NaBiS2 in Ccc2 by DFT-r2SCAN => magnetization M 0.00 μB/atom
AlTaWO6 in Cmmm by r²SCAN+rVV10 => magnetization M 0.00 μB/atom
TaW3 in C2/m by DFT-PBEsol => magnetization M 0.00 μB/atom
Ta3Ru8Sn5 in R-3m by DFT-r2SCAN => magnetization M 0.18 μB/atom
ScGaAl2O6 in P2_1/m by DFT-r2SCAN => magnetization M 0.00 μB/atom
CuScHf3Ge4Se12 in R3m by r²SCAN+D4 => magnetization M 0.00 μB/atom
Ba4IrO7 in P-1 by DFT-r2SCAN => magnetization M 0.00 μB/atom
GeS2 in P2_1/c by DFT-HSE06 => magnetization M 0.00 μB/atom
TlAuTe2 in Cmcm by DFT-HSE06 => magnetization M 0.00 μB/atom
CePmN2 in R-3m by DFT-r2SCAN (remark: 4f moments left out; the magnetic order is undecided) => magnetization M 0.00 μB/atom
TaGeAs in Pnma by DFT-r2SCAN => magnetization M 0.00 μB/atom
W2Se3S in Cmce by DFT-r2SCAN => magnetization M 0.00 μB/atom
ZrIrPt2 in P4/mmm by DFT-r2SCAN => magnetization M 0.00 μB/atom
Y2ScInN4 in P2/c by DFT-r2SCAN => magnetization M 0.00 μB/atom
ZnBe3Se4 in P-43m by DFT-HSE06 => magnetization M 0.00 μB/atom
Ti2ZnBi in P4/mmm by DFT-r2SCAN => magnetization M 0.00 μB/atom
Co4SnS8 in F-43m by DFT-r2SCAN => magnetization M 0.00 μB/atom
TbEr3Br6 in P2/m by r²SCAN+rVV10 (remark: 4f moments left out) => magnetization M 0.00 μB/atom
Zr2Ni3Pd6Sn in P63/mmc by DFT-r2SCAN => magnetization M 0.00 μB/atom
Mg3Al6Si2C8 in P2_1/c by DFT-r2SCAN => magnetization M 0.00 μB/atom
MgCd2BeS4 in I-4 by DFT-HSE06 => magnetization M 0.00 μB/atom
Ca8PbCu7F32 in Cmmm by DFT-PBEsol => magnetization M 0.00 μB/atom
MnGeO4 in Cmmm by DFT-r2SCAN => magnetization M 0.00 μB/atom
CuMg12Zn3Te16 in I-43m by r²SCAN+rVV10 => magnetization M 0.03 μB/atom
KCuS in Cmcm by r²SCAN+rVV10 => magnetization M 0.00 μB/atom
SrZn3S4 in I-42m by r²SCAN+rVV10 => magnetization M 0.00 μB/atom
Ba3Re2O9 in R-3m by DFT-r2SCAN (remark: the magnetic order is undecided) => magnetization M 0.00 μB/atom
YBiMgSiO6 in Pc by DFT-r2SCAN => magnetization M 0.00 μB/atom
ScMgAu2 in Fm-3m by DFT-r2SCAN => magnetization M 0.00 μB/atom
Lu2Ge2O7 in P4_12_12 by DFT-HSE06 => magnetization M 0.00 μB/atom
SiOS3 in P1 by r²SCAN+rVV10 => magnetization M 0.00 μB/atom
NiCu12Ga3 in P6_3/mmc by DFT-r2SCAN => magnetization M 0.00 μB/atom